First-principles data

We ran DFT (PBEsol) on TiRuAl₂ in No. 216 (+1.2% biaxial strain in the (001) plane) and found that its E_strained − E_unstrained is 1.103 meV per atom and its average in-plane stress (tensile positive) is 1.090 GPa.
We ran DFT (PBEsol) on monoclinic Cu2GeS3 in Cc (-0.8% uniaxial strain along [001]) and found that its E_strained − E_unstrained is 0.339 meV per atom and its uniaxial normal stress (compression negative) is -0.757 GPa.
We ran PET-MAD-S 1.6 (machine-learned potential) on InGa₂BAs₄ in No. 160 (-2.4% biaxial strain in the (0001) plane) and found that its E_strained − E_unstrained is 11.64 meV per atom and its average in-plane stress (tensile positive) is -3.719 GPa.
We ran DFT (PBEsol) on SnSi₂ in No. 156 (+2.4% biaxial strain in the (0001) plane) and found that its E_strained − E_unstrained is 11.94 meV per atom and its average in-plane stress (tensile positive) is 3.275 GPa.
We ran r2SCAN meta-GGA on Ru₂Ge₃ in No. 116 (+3% biaxial strain in the (001) plane, other dimensions held) and found that its E_strained − E_unstrained is 34.86 meV per atom and its average in-plane stress (tensile positive) is 11.36 GPa.
When Mg₃Mn₃Se₄Te₂ in No. 156 (+1% biaxial strain in the (0001) plane) is calculated with CHGNet 0.3.0+D3(BJ) (machine-learned potential) (remark: not the ground state), the E_strained − E_unstrained is 0.611 meV per atom and the average in-plane stress (tensile positive) is 0.334 GPa.
When CdIr2Sn2 in P-3m1 (+3% biaxial strain in the (0001) plane) is calculated with r2SCAN meta-GGA (remark: doubtful), the E_strained − E_unstrained is 20.46 meV per atom.
When GaAlB₂N₄ in No. 6 (-3% biaxial strain in the (010) plane) is calculated with PET-OMat-S (machine-learned potential), the E_strained − E_unstrained is 30.68 meV per atom and the average in-plane stress (tensile positive) is -20.23 GPa.
When Ti₃MoCuNi in No. 139 (+1% biaxial strain in the (110) plane) is calculated with EAM (force field), the E_strained − E_unstrained is 1.311 meV per atom and the average in-plane stress (tensile positive) is 1.374 GPa.
When HfSn₂PtS₈ in No. 12 (-1.5% biaxial strain in the (100) plane) is calculated with DFT (PBEsol), the E_strained − E_unstrained is 2.228 meV per atom and the average in-plane stress (tensile positive) is -1.112 GPa.
When fluorite-type PtAl₂ (-1.2% uniaxial strain along [111]) is calculated with MEAM (force field), the E_strained − E_unstrained is 1.917 meV per atom and the uniaxial normal stress (compression negative) is -2.960 GPa.
When NiSiO₃ in No. 148 (-0.75% uniaxial strain along [0001]) is calculated with MACE-MPA-0 (machine-learned potential), the E_strained − E_unstrained is 0.505 meV per atom and the uniaxial normal stress (compression negative) is -2.363 GPa.
We ran PET-OMAD-S (machine-learned potential) on ScNi₅ in No. 216 (+1.6% biaxial strain in the (111) plane) and found that its E_strained − E_unstrained is 6.044 meV per atom and its average in-plane stress (tensile positive) is 4.900 GPa.
We ran r2SCAN meta-GGA on Sr₂Ca₄TeSe₅ in No. 5 (+2.25% shear strain between [100] and [010]) and found that its E_strained − E_unstrained is 1.399 meV per atom and its tangential stress is 0.693 GPa.
When CsInW₂O₈ in No. 164 (-2% biaxial strain in the (10-10) plane) is calculated with WC, the E_strained − E_unstrained is 2.403 meV per atom and the average in-plane stress (tensile positive) is -0.967 GPa.
When Cs₂LiInF₆ in No. 164 (+0.75% shear strain between [11-20] and [0001]) is calculated with r2SCAN+rVV10, the E_strained − E_unstrained is 0.025 meV per atom and the tangential stress is 0.059 GPa.
We ran r2SCAN meta-GGA on beta-Ga2O3 in C2/m (-2.4% uniaxial strain along [100]) and found that its E_strained − E_unstrained is 3.153 meV per atom and its uniaxial normal stress (compression negative) is -3.733 GPa.
We ran DFT (PBEsol) on low-pressure Mg₃BN₃ (+0.8% biaxial strain in the (10-10) plane) and found that its E_strained − E_unstrained is 0.887 meV per atom and its average in-plane stress (tensile positive) is 1.429 GPa.
We ran PET-OMat-S (machine-learned potential) on 2H-SiC (-0.8% uniaxial strain along [1-100]) and found that its E_strained − E_unstrained is 0.972 meV per atom and its uniaxial normal stress (compression negative) is -3.745 GPa.
We ran DFT-LDA on ordered In₀.₅Ga₀.₅Sb in No. 115 (+5.4% shear strain between [110] and [001]) and found that its E_strained − E_unstrained is 8.876 meV per atom and its tangential stress is 1.722 GPa.
We ran DFT (PBEsol) on CdBeSSe in No. 31 (+1.6% biaxial strain in the (001) plane) and found that its E_strained − E_unstrained is 4.312 meV per atom and its average in-plane stress (tensile positive) is 2.083 GPa.
When zinc blende MgSe in No. 216 (+1.2% biaxial strain in the (001) plane) is calculated with DFT (PBEsol), the E_strained − E_unstrained is 0.840 meV per atom and the average in-plane stress (tensile positive) is 0.456 GPa.
We ran HISS on AsTe₂ in No. 12 (+3% shear strain between [001] and [010]) (remark: doubtful: this method may have relaxed the cell to another structure than the given one) and found that its E_strained − E_unstrained is -9.042 meV per atom and its tangential stress is -0.059 GPa.
When Cu₂PS₄ in No. 121 (+2.4% biaxial strain in the (001) plane, other dimensions held) is calculated with SevenNet-l3i5 (machine-learned potential), the E_strained − E_unstrained is 5.582 meV per atom and the average in-plane stress (tensile positive) is 1.844 GPa.